Computed values

Crystal; Symmetry; Case; Theory; Remark; Result; experiment
SrV4O7; #15; -; PBE+U; -; formation energy per atom -2.6 eV atom⁻¹; -
Cu2SiO4; I41/amd; +1.6% biaxial strain in the (001) plane; GGA-PBE; -; atomic volume 11 Å^3/atom; -
FeNiO2; #227; -; GGA-PBE; not the ground state; formation energy per atom -0.7 eV atom⁻¹; -
zinc-blende GaP; F-43m; -; WC; -; mh* (harmonic average over directions) 0.201 m₀; hole mass = 0.5 m_e (mean value)
Ta2VN3; #174; -; PET-OMat-S (machine-learned potential); -; atomic volume 11 Å^3/atom; -
CsPbIBr2; #123; -; GGA-PBEsol; -; computed bandgap energy 1.2 eV; -
BiSbS3; -; 2D sheet; GGA-PBEsol; -; electron affinity 5.0 eV; -
RhIrO4; #65; -1% biaxial strain parallel to (100); GGA-PBE; -; "N(E) within ~0.2 eV of EF 0.542 states/eV per atom; total energy per atom referenced to zero strain 4.458 meV/atom; ⟨σ∥⟩ (tension positive) -6.408 GPa"; -
rock-salt AgCl; #225; at a pressure of 4 GPa; GGA-PBE; -; CBM effective mass 0.26 m₀; AgCl (Fm-3m) at ambient pressure: electron mass = 0.43 m_e (polaron mass, cyclotron resonance)
Hf4ZrN5; #166; -; GGA-PBEsol; -; atomic volume 11 Å^3/atom; -
WCrO6; -; 2D sheet, in the WMoO6 lattice; GGA-PBEsol; doubtful; lowest optical-branch frequency at the BZ center (negative for an imaginary mode) -285.9 cm^-1; -
Cd6Se5Te; #156; -; Stillinger-Weber (force field); -; "elastic tensor component C44 26.42 GPa; polycrystalline Poisson's ratio ν (Hill average) 0.266; longitudinal wave velocity of the polycrystalline aggregate 3.906 km/s; shear sound speed (polycrystalline) 2.206 km/s; θD from elastic constants 238.7 K"; -